anorpiment (As2S3), As-on-S antisite (As_S), site 2i at 0.5 0.12 0.76 by r2SCAN+rVV10 with HSE06 band edges => E(+1/0) - E_VBM 0.76 eV, E_CBM - E(+1/0) 1.88 eV, E(0/-1) - E_VBM 1.43 eV, E_CBM - E(0/-1) 1.21 eV